crystal, case, theory, remark, result
organosilicate glass (SiCOH) with CH3/Si = 2/3 (Si27C18O45H54 model), "one H2 molecule, at one cell's bottleneck, in a ring of 13 Si and 13 O atoms, centred 1.39 Å from the nearest atom of the undisturbed glass, closest contact H to H 2.20 Å, at the transition state", r2SCAN+rVV10, the glass is a bond-switching model, net Bader charge on the molecule 0.00 e; molecular bond distance d_mol 0.743 Å; largest atomic displacement u_max (glass atoms only) 1.44 Å; strain energy stored in the glass 0.15 eV
amorphous SiO2, "one triplet O2 molecule, at one cell's bottleneck, in a ring of 7 Si and 7 O atoms, centred 2.1 Å from the nearest atom of the undisturbed glass, closest contact O to O 2.59 Å, at the transition state", r2SCAN+rVV10, a learned potential made the glass; the search can miss sites where the gas takes an electron or reacts, net Bader charge on the molecule -0.04 e; molecular spin moment ratio μ_mol/μ_free 0.98; molecular bond distance d_mol 1.226 Å; largest atomic displacement u_max (glass atoms only) 0.54 Å; strain energy stored in the glass 0.28 eV
borophosphosilicate glass with a 3:2:14 molar ratio of boron to phosphorus to silicon (model composition Si28B6P4O75), "one HCl molecule, at one cell's lowest site, centred 2.9 Å from the nearest atom of the undisturbed glass, closest contact H to O 1.61 Å, at rest", r2SCAN+rVV10, "the glass is a bond-switching model; for the intact gas, which may also react with the glass", net Bader charge on the molecule -0.04 e; molecular bond distance d_mol 1.338 Å; largest atomic displacement u_max (glass atoms only) 1.08 Å; strain energy stored in the glass 0.15 eV; strain energy not recovered on removing the gas 0.04 eV
amorphous carbon-doped silicon oxide (SiCOH) with a methyl/Si molar ratio of unity (represented by Si22C22O33H66), "one CH4 molecule, at one cell's lowest site, centred 2.48 Å from the nearest atom of the undisturbed glass, closest contact H to H 2.23 Å, at rest", r2SCAN+rVV10, the glass is a bond-switching model, net Bader charge on the molecule 0.01 e; length of the molecule's longest bond 1.092 Å; largest atomic displacement u_max (glass atoms only) 0.47 Å; strain energy stored in the glass 0.04 eV
amorphous hydrogenated silicon carbonitride (a-SiCN:H) containing 39 at.% hydrogen (Si36N22C28H54 model), "one CO molecule, at one cell's bottleneck, centred 2 Å from the nearest atom of the undisturbed glass, closest contact C to H 2.14 Å, at the transition state", r2SCAN+rVV10, "the glass is a bond-switching model; for the intact gas, which may also react with the glass", net Bader charge on the molecule -0.06 e; molecular bond distance d_mol 1.142 Å; largest atomic displacement u_max (glass atoms only) 0.63 Å; strain energy stored in the glass 0.16 eV
organosilicate glass (SiCOH) with CH3/Si = 1/3 (Si30C10O55H30 model), "one triplet O2 molecule, at one cell's lowest site, centred 2.56 Å from the nearest atom of the undisturbed glass, closest contact O to H 2.65 Å, at rest", r2SCAN+rVV10, the glass is a bond-switching model; the search can miss sites where the gas takes an electron or reacts, net Bader charge on the molecule -0.01 e; molecular spin moment ratio μ_mol/μ_free 1; molecular bond distance d_mol 1.226 Å; largest atomic displacement u_max (glass atoms only) 1.83 Å; strain energy stored in the glass 0.00 eV
HfSiO4 in non-crystalline form, "one triplet O2 molecule, at one cell's bottleneck, in a ring of 3 Hf, 4 Si and 7 O atoms, centred 1.56 Å from the nearest atom of the undisturbed glass, closest contact O to O 2.44 Å, at the transition state", r2SCAN+rVV10, a learned potential made the glass; the search can miss sites where the gas takes an electron or reacts, net Bader charge on the molecule -0.10 e; molecular spin moment ratio μ_mol/μ_free 0.93; molecular bond distance d_mol 1.235 Å; largest atomic displacement u_max (glass atoms only) 0.96 Å; strain energy stored in the glass 1.12 eV
OSG network (SiCOH) of composition Si32C16O48H32 whose bridging units are 25% CH2, "one NO molecule, at one cell's bottleneck, in a ring of 10 Si, 3 C and 7 O atoms, centred 1.62 Å from the nearest atom of the undisturbed glass, closest contact O to H 2.10 Å, at the transition state", r2SCAN+rVV10, the glass is a bond-switching model; the search can miss sites where the gas takes an electron or reacts, net Bader charge on the molecule -0.07 e; molecular spin moment ratio μ_mol/μ_free 0.96; molecular bond distance d_mol 1.169 Å; largest atomic displacement u_max (glass atoms only) 0.91 Å; strain energy stored in the glass 0.37 eV
amorphous ZrO2, "one N2 molecule, at one cell's lowest site, centred 2.21 Å from the nearest atom of the undisturbed glass, closest contact N to O 2.24 Å, at rest", r2SCAN+rVV10, "a learned potential made the glass; for the intact gas, which may also react with the glass", net Bader charge on the molecule -0.14 e; molecular bond distance d_mol 1.116 Å; largest atomic displacement u_max (glass atoms only) 0.30 Å; strain energy stored in the glass 0.36 eV
"SiCO glass without hydrogen (carbon content 9 at.%, represented by Si42C10O64)", "one triplet O2 molecule, at one cell's bottleneck, in a ring of 9 Si and 9 O atoms, centred 2.45 Å from the nearest atom of the undisturbed glass, closest contact O to O 2.53 Å, at the transition state", r2SCAN+rVV10, the glass is a bond-switching model; the search can miss sites where the gas takes an electron or reacts, net Bader charge on the molecule -0.02 e; molecular spin moment ratio μ_mol/μ_free 0.99; molecular bond distance d_mol 1.223 Å; largest atomic displacement u_max (glass atoms only) 0.18 Å; strain energy stored in the glass 0.08 eV
amorphous SiOCN with 11% H (modelled as Si40O40N18C10H14), "one CO2 molecule, at one cell's bottleneck, in a ring of 11 Si, 1 C, 3 N and 7 O atoms, centred 2.17 Å from the nearest atom of the undisturbed glass, closest contact C to H 2.32 Å, at the transition state", r2SCAN+rVV10, "the glass is a bond-switching model; for the intact gas, which may also react with the glass", net Bader charge on the molecule -0.03 e; length of the molecule's longest bond 1.170 Å; largest atomic displacement u_max (glass atoms only) 0.15 Å; strain energy stored in the glass 0.06 eV
phosphosilicate glass (PSG) with P:Si = 1:8 (Si32P4O74 model), "one HCl molecule, at one cell's lowest site, centred 2.68 Å from the nearest atom of the undisturbed glass, closest contact H to O 1.59 Å, at rest", r2SCAN+rVV10, "the glass is a bond-switching model; for the intact gas, which may also react with the glass", net Bader charge on the molecule -0.03 e; molecular bond distance d_mol 1.346 Å; largest atomic displacement u_max (glass atoms only) 0.33 Å; strain energy stored in the glass 0.18 eV
amorphous hydrogenated silicon carbonitride (a-SiCN:H) containing 21 at.% hydrogen (Si46N32C26H28 model), "one HF molecule, at one cell's bottleneck, in a ring of 10 Si, 4 C and 6 N atoms, centred 2.23 Å from the nearest atom of the undisturbed glass, closest contact H to H 2.03 Å, at the transition state", r2SCAN+rVV10, "the glass is a bond-switching model; for the intact gas, which may also react with the glass", net Bader charge on the molecule -0.04 e; molecular bond distance d_mol 0.942 Å; largest atomic displacement u_max (glass atoms only) 0.20 Å; strain energy stored in the glass 0.05 eV
Si4O5N2 in non-crystalline form, "one triplet O2 molecule, at one cell's lowest site, centred 3.04 Å from the nearest atom of the undisturbed glass, closest contact O to O 3.00 Å, at rest", r2SCAN+rVV10, a learned potential made the glass; the search can miss sites where the gas takes an electron or reacts, net Bader charge on the molecule -0.01 e; molecular spin moment ratio μ_mol/μ_free 0.99; molecular bond distance d_mol 1.224 Å; largest atomic displacement u_max (glass atoms only) 0.02 Å; strain energy stored in the glass 0.00 eV